Relaxed structures from a DFT study of an ordered monolayer of the alcohol C4H10O (R-OH → RO* + H*, R = butyl, H* on a surface anion) on bare α-Al2O3(1-102)

They can include metastable forms, forms that only their symmetry keeps from distorting, and reference structures, such as a clean host or a free molecule. Many lattices were held, and may come from another functional. Learned potentials proposed many of the starting structures, and made any amorphous part.

A slab (12 Al, 4 C, 10 H and 19 O atoms), relaxed in rev-vdW-DF2 with the first 10 atoms held:
45
Lattice="4.1846 -2.2544 0 2.4292 4.5089 0 0 0 36" pbc="T T F"
O 1.942 0.214 1
O 2.412 2.869 1
Al 1.066 1.7 1.405
Al 4.136 2.955 1.405
O 3.613 -1.349 1.92
O 4.373 1.151 1.92
Al 2.884 0.315 2.686
Al 6.163 1.457 2.686
O 1.775 1.754 3.135
O 3.791 3.577 3.135
O 3.472 -0.105 4.43
O 5.489 1.721 4.427
Al 5.285 -0.203 4.815
Al 4.411 3.181 4.821
O 1.23 0.344 5.546
O 2.911 2.348 5.537
Al 2.166 4.015 6.246
Al 3.031 0.645 6.263
O 2.841 -1.289 6.627
O 4.851 0.544 6.607
O 2.378 0.921 7.963
O 2.765 3.562 7.961
Al 1.268 2.343 8.3
Al 2.175 -0.998 8.377
O 3.981 -0.737 9.068
O 4.735 1.777 9.154
Al 2.415 4.293 9.667
Al 3.207 0.876 9.947
O 1.71 -0.211 10.086
O 2.178 2.454 10.214
H 1.366 2.428 10.856
O 4.105 0.467 11.491
H 3.7 -1.605 11.55
C 3.728 -0.68 12.216
H 2.683 -0.61 12.568
H 1.537 1.307 12.992
H 2.828 3.62 13.221
C 4.679 -0.99 13.361
C 0.213 -0.105 13.98
H 4.585 -0.193 14.123
H 5.753 2.074 14.233
H 2.133 -0.306 14.998
C 1.056 -0.379 15.224
H 3.296 3.123 15.628
H 0.836 0.351 16.021

A slab (12 Al, 4 C, 10 H and 19 O atoms), relaxed in rev-vdW-DF2 with the first 10 atoms held:
45
Lattice="4.1846 -2.2544 0 2.4292 4.5089 0 0 0 36" pbc="T T F"
O 1.942 0.214 1
O 2.412 2.869 1
Al 1.066 1.7 1.405
Al 4.136 2.955 1.405
O 3.613 -1.349 1.92
O 4.373 1.151 1.92
Al 2.884 0.315 2.686
Al 6.163 1.457 2.686
O 1.775 1.754 3.135
O 3.791 3.577 3.135
O 3.475 -0.103 4.428
O 5.489 1.718 4.43
Al 5.287 -0.2 4.821
Al 4.41 3.177 4.816
O 1.232 0.344 5.537
O 2.912 2.347 5.546
Al 3.034 0.639 6.245
Al 2.173 4.016 6.265
O 2.842 -1.283 6.609
O 4.847 0.542 6.628
O 2.325 0.893 7.958
O 2.762 3.621 7.966
Al 2.133 -1.033 8.305
Al 5.455 0.145 8.378
O 3.939 -0.699 9.147
O 4.681 1.793 9.079
Al 3.124 1 9.657
Al 6.461 2.036 9.953
O 2.187 2.441 10.095
O 1.733 -0.214 10.206
H 2.182 -0.902 10.85
O 5.655 2.621 11.476
H 4.1 1.241 11.806
C 4.949 1.754 12.345
H 5.6 0.93 12.694
H 3.731 3.349 13.12
C 4.373 2.539 13.517
H 3.727 -0.788 13.771
H 3.719 1.875 14.112
C 3.037 -1.372 14.406
H 6.065 2.314 14.839
H 1.91 0.356 15.114
C 2.483 -0.492 15.525
H 3.289 -0.081 16.153
H 4.234 3.448 16.182

A slab (12 Al, 4 C, 10 H and 19 O atoms), relaxed in rev-vdW-DF2 with the first 10 atoms held:
45
Lattice="4.1846 -2.2544 0 2.4292 4.5089 0 0 0 36" pbc="T T F"
O 1.942 0.214 1
O 2.412 2.869 1
Al 1.066 1.7 1.405
Al 4.136 2.955 1.405
O 3.613 -1.349 1.92
O 4.373 1.151 1.92
Al 2.884 0.315 2.686
Al 6.163 1.457 2.686
O 1.775 1.754 3.135
O 3.791 3.577 3.135
O 3.472 -0.105 4.43
O 5.489 1.721 4.428
Al 5.285 -0.203 4.816
Al 4.412 3.181 4.821
O 1.23 0.344 5.545
O 2.911 2.348 5.536
Al 2.167 4.015 6.245
Al 3.031 0.645 6.264
O 2.843 -1.288 6.627
O 4.852 0.543 6.607
O 2.377 0.92 7.964
O 2.767 3.563 7.959
Al 1.267 2.344 8.302
Al 2.177 -0.998 8.377
O 3.981 -0.738 9.072
O 4.735 1.778 9.15
Al 2.418 4.291 9.661
Al 3.203 0.878 9.956
O 1.71 -0.213 10.089
O 2.175 2.458 10.212
H 1.347 2.457 10.845
O 4.13 0.499 11.482
H 3.573 -1.533 11.618
C 3.877 -0.654 12.263
H 4.821 -0.947 12.757
H 1.803 -0.427 12.791
C 2.779 -0.494 13.304
H 2.9 1.639 13.631
H 2.751 -1.426 13.901
C 2.993 0.71 14.222
H 4.033 0.7 14.602
H 0.971 0.729 15.053
C 2.018 0.726 15.4
H 2.151 -0.166 16.034
H 2.163 1.615 16.034

A slab (36 Al, 8 C, 20 H and 56 O atoms), relaxed in rev-vdW-DF2 with the first 30 atoms held:
120
Lattice="-5.94 9.0178 0 -6.6137 -2.2544 0 0 0 36" pbc="T T F"
O -4.201 0.615 1
O -2.243 2.468 1
O -8.386 2.869 1
O -6.427 4.723 1
O -10.612 6.977 1
O -5.957 7.378 1
Al -5.548 -0.554 1.405
Al -2.478 0.701 1.405
Al -6.662 2.955 1.405
Al -3.119 3.955 1.405
Al -10.847 5.209 1.405
Al -7.303 6.209 1.405
O -7.185 -1.349 1.92
O -6.425 1.151 1.92
O -4.756 3.16 1.92
O -8.941 5.415 1.92
O -3.996 5.66 1.92
O -8.181 7.914 1.92
Al -7.914 0.315 2.686
Al -4.635 1.457 2.686
Al -8.82 3.712 2.686
Al -5.485 4.824 2.686
Al -9.669 7.078 2.686
Al -6.391 8.221 2.686
O -4.839 -0.501 3.135
O -2.823 1.323 3.135
O -9.023 1.754 3.135
O -7.008 3.577 3.135
O -11.192 5.831 3.135
O -6.594 6.263 3.135
O -7.322 -0.101 4.43
O -5.309 1.719 4.431
O -9.494 3.978 4.426
O -4.898 4.403 4.425
O -9.079 6.658 4.433
O -7.067 8.483 4.427
Al -5.507 -0.21 4.822
Al -2.202 0.921 4.817
Al -6.387 3.182 4.821
Al -3.088 4.313 4.813
Al -10.575 5.437 4.822
Al -7.265 6.568 4.824
O -3.701 0.092 5.54
O -7.889 2.354 5.54
O -2.95 2.604 5.539
O -7.141 4.852 5.534
O -5.457 6.857 5.531
O -11.323 7.104 5.539
Al -7.766 0.651 6.241
Al -4.448 1.767 6.241
Al -8.627 4.028 6.249
Al -5.353 5.156 6.252
Al -9.504 7.393 6.257
Al -6.197 8.512 6.266
O -5.952 0.55 6.63
O -1.336 0.976 6.608
O -5.523 3.224 6.628
O -3.528 5.058 6.592
O -9.717 5.475 6.639
O -7.692 7.303 6.635
O -4.265 -1.328 7.929
O -3.816 1.353 7.935
O -5.989 5.412 7.944
O -8.466 0.939 7.96
O -8.033 3.573 7.962
O -5.612 8.126 7.965
Al -1.994 1.178 8.316
Al -9.608 2.399 8.291
Al -5.36 0.102 8.35
Al -6.174 3.558 8.386
Al -10.448 5.735 8.388
Al -7.02 6.874 8.414
O -6.861 -0.7 9.103
O -1.914 -0.474 9.13
O -6.092 1.803 9.138
O -4.379 3.754 9.131
O -10.235 4.023 9.128
O -8.587 6.076 9.129
Al -7.673 0.958 9.646
Al -4.189 1.984 9.666
Al -8.378 4.321 9.655
Al -9.46 7.739 9.659
Al -5.992 8.77 9.929
Al -5.208 5.443 10.043
O -4.419 0.219 10.097
O -6.664 4.289 10.104
O -10.813 6.579 10.115
O -6.166 6.957 10.144
O -2.439 2.061 10.19
O -8.608 2.452 10.214
H -9.429 2.411 10.858
H -1.736 1.12 11.031
H -6.473 0.577 11.325
H -9.376 4.984 11.328
O -1.011 0.437 11.448
O -4.192 5.018 11.495
H -5.893 2.835 12.136
H -7.646 6.551 12.161
C -6.629 0.798 12.405
C -9.114 4.956 12.41
H -7.681 1.095 12.575
H -4.634 1.639 12.589
H -8.361 4.166 12.583
H -9.293 7.116 12.58
H -11.214 5.291 12.685
H -5.335 -0.883 12.764
C -5.684 1.944 12.753
C -8.543 6.326 12.764
C -0.761 0.659 12.85
C -4.257 5.412 12.854
C -6.322 -0.524 13.107
C -10.441 4.611 13.085
H -5.284 5.263 13.248
H -1.727 0.95 13.304
H -6.4 8.711 13.287
H -3.59 4.742 13.436
H -5.781 2.234 13.812
H -8.27 6.377 13.832
H -6.255 -0.369 14.2
H -10.372 4.788 14.176

A slab (36 Al, 8 C, 20 H and 56 O atoms), relaxed in rev-vdW-DF2 with the first 30 atoms held:
120
Lattice="-5.94 9.0178 0 -6.6137 -2.2544 0 0 0 36" pbc="T T F"
O -4.201 0.615 1
O -2.243 2.468 1
O -8.386 2.869 1
O -6.427 4.723 1
O -10.612 6.977 1
O -5.957 7.378 1
Al -5.548 -0.554 1.405
Al -2.478 0.701 1.405
Al -6.662 2.955 1.405
Al -3.119 3.955 1.405
Al -10.847 5.209 1.405
Al -7.303 6.209 1.405
O -7.185 -1.349 1.92
O -6.425 1.151 1.92
O -4.756 3.16 1.92
O -8.941 5.415 1.92
O -3.996 5.66 1.92
O -8.181 7.914 1.92
Al -7.914 0.315 2.686
Al -4.635 1.457 2.686
Al -8.82 3.712 2.686
Al -5.485 4.824 2.686
Al -9.669 7.078 2.686
Al -6.391 8.221 2.686
O -4.839 -0.501 3.135
O -2.823 1.323 3.135
O -9.023 1.754 3.135
O -7.008 3.577 3.135
O -11.192 5.831 3.135
O -6.594 6.263 3.135
O -7.321 -0.098 4.427
O -5.309 1.719 4.434
O -9.494 3.977 4.429
O -4.897 4.404 4.427
O -9.079 6.656 4.431
O -7.067 8.48 4.424
Al -5.508 -0.208 4.82
Al -2.202 0.92 4.813
Al -6.387 3.185 4.823
Al -3.087 4.312 4.817
Al -10.575 5.438 4.822
Al -7.268 6.564 4.824
O -3.702 0.092 5.543
O -7.889 2.353 5.539
O -2.949 2.602 5.539
O -7.138 4.854 5.539
O -5.458 6.853 5.527
O -11.324 7.106 5.533
Al -7.767 0.654 6.238
Al -4.446 1.764 6.246
Al -8.637 4.033 6.247
Al -5.343 5.161 6.26
Al -9.511 7.389 6.26
Al -6.193 8.506 6.254
O -5.954 0.548 6.635
O -1.328 0.974 6.589
O -5.522 3.226 6.627
O -3.523 5.053 6.61
O -9.726 5.48 6.64
O -7.7 7.304 6.635
O -4.275 -1.329 7.934
O -3.8 1.352 7.939
O -8.024 3.59 7.935
O -5.629 8.131 7.946
O -8.472 0.913 7.97
O -5.981 5.427 7.963
Al -1.973 1.166 8.278
Al -9.581 2.396 8.332
Al -5.385 0.079 8.357
Al -6.186 3.549 8.368
Al -10.481 5.753 8.399
Al -7.036 6.916 8.42
O -6.9 -0.681 9.128
O -1.934 -0.457 9.141
O -6.086 1.804 9.115
O -4.387 3.749 9.125
O -10.256 4.042 9.118
O -8.594 6.075 9.152
Al -4.235 1.976 9.641
Al -8.379 4.296 9.636
Al -7.677 1.017 9.662
Al -9.47 7.737 9.675
Al -5.24 5.467 9.91
O -4.432 0.224 10.096
O -8.642 2.469 10.147
O -6.657 4.29 10.094
O -10.835 6.59 10.12
O -6.175 6.967 10.144
Al -6.034 8.8 10.056
O -2.486 2.092 10.265
H -2.047 1.364 10.88
H -3.205 4.823 11.08
H -6.523 0.556 11.324
O -4.181 5.026 11.448
O -0.993 0.439 11.502
H -8.647 4.533 11.813
H -5.965 2.849 12.079
H -11.021 5.311 12.264
H -9.25 7.016 12.268
C -6.642 0.8 12.405
H -4.663 1.687 12.521
H -7.546 6.578 12.536
H -7.695 1.075 12.603
C -5.715 1.974 12.704
H -5.288 -0.83 12.752
C -8.968 4.932 12.798
C -4.281 5.492 12.813
C -0.694 0.639 12.872
C -8.573 6.404 12.89
C -10.464 4.688 12.985
C -6.28 -0.505 13.112
H -5.338 5.365 13.097
H -6.276 8.714 13.331
H -1.64 0.906 13.39
H -3.675 4.813 13.44
H -8.385 4.328 13.52
H -5.789 2.277 13.762
H -8.666 6.777 13.924
H -10.762 5.012 14.001
H -6.197 -0.334 14.202

A slab (36 Al, 8 C, 20 H and 56 O atoms), relaxed in rev-vdW-DF2 with the first 30 atoms held:
120
Lattice="-5.94 9.0178 0 -6.6137 -2.2544 0 0 0 36" pbc="T T F"
O -4.201 0.615 1
O -2.243 2.468 1
O -8.386 2.869 1
O -6.427 4.723 1
O -10.612 6.977 1
O -5.957 7.378 1
Al -5.548 -0.554 1.405
Al -2.478 0.701 1.405
Al -6.662 2.955 1.405
Al -3.119 3.955 1.405
Al -10.847 5.209 1.405
Al -7.303 6.209 1.405
O -7.185 -1.349 1.92
O -6.425 1.151 1.92
O -4.756 3.16 1.92
O -8.941 5.415 1.92
O -3.996 5.66 1.92
O -8.181 7.914 1.92
Al -7.914 0.315 2.686
Al -4.635 1.457 2.686
Al -8.82 3.712 2.686
Al -5.485 4.824 2.686
Al -9.669 7.078 2.686
Al -6.391 8.221 2.686
O -4.839 -0.501 3.135
O -2.823 1.323 3.135
O -9.023 1.754 3.135
O -7.008 3.577 3.135
O -11.192 5.831 3.135
O -6.594 6.263 3.135
O -7.328 -0.107 4.427
O -5.309 1.72 4.424
O -9.495 3.979 4.428
O -4.895 4.405 4.428
O -9.077 6.661 4.436
O -7.067 8.482 4.434
Al -5.516 -0.206 4.813
Al -2.202 0.928 4.82
Al -6.386 3.181 4.821
Al -3.083 4.314 4.815
Al -10.575 5.437 4.822
Al -7.262 6.558 4.824
O -3.702 0.097 5.537
O -7.887 2.351 5.535
O -2.954 2.601 5.538
O -7.14 4.848 5.536
O -5.456 6.856 5.535
O -11.322 7.108 5.544
Al -4.444 1.767 6.236
Al -6.212 8.523 6.25
Al -7.781 0.65 6.257
Al -8.624 4.014 6.254
Al -5.334 5.148 6.256
Al -9.505 7.408 6.252
O -5.96 0.549 6.591
O -1.344 0.974 6.634
O -5.519 3.218 6.626
O -3.512 5.051 6.61
O -9.705 5.482 6.635
O -7.695 7.303 6.646
O -4.259 -1.295 7.942
O -5.993 5.406 7.932
O -5.591 8.114 7.938
O -8.425 0.922 7.963
O -3.85 1.315 7.955
O -8.025 3.574 7.967
Al -5.412 0.134 8.279
Al -9.535 2.354 8.32
Al -2.002 1.279 8.384
Al -6.185 3.542 8.386
Al -10.405 5.706 8.359
Al -7.03 6.829 8.387
O -6.82 -0.742 9.119
O -6.059 1.782 9.125
O -4.39 3.794 9.125
O -10.217 4.03 9.124
O -8.585 6.07 9.13
O -1.907 -0.448 9.179
Al -4.198 2.048 9.642
Al -9.43 7.713 9.649
Al -8.382 4.299 9.68
Al -5.946 8.743 9.696
Al -7.595 0.867 9.989
Al -5.197 5.437 10.038
O -2.488 2.051 10.098
O -6.665 4.294 10.099
O -10.815 6.595 10.09
O -6.158 6.977 10.112
O -4.424 0.211 10.229
O -8.621 2.444 10.224
H -5.259 0.164 10.866
H -9.445 2.416 10.861
H -9.755 5.231 11.375
O -6.624 0.511 11.476
O -4.208 5.074 11.523
H -9.05 7.583 12.131
H -8.537 4.18 12.245
C -9.5 4.724 12.33
H -7.552 6.652 12.424
H -7.162 2.216 12.552
C -4.025 5.989 12.602
C -6.617 1.26 12.691
H -2.144 1.704 12.682
H -4.957 6.565 12.772
H -5.571 1.529 12.946
C -8.492 6.994 12.887
H -2.67 3.251 13.341
C -9.35 5.827 13.384
H -3.821 5.416 13.528
C -2.087 2.34 13.582
H -10.354 6.201 13.657
H -8.247 7.7 13.695
C -7.242 0.469 13.834
H -6.643 -0.447 14.003
H -8.912 5.406 14.306
H -3.755 1.314 14.562
H -7.164 1.074 14.758
C -2.721 1.627 14.775
H -2.148 0.723 15.045
H -2.744 2.277 15.665
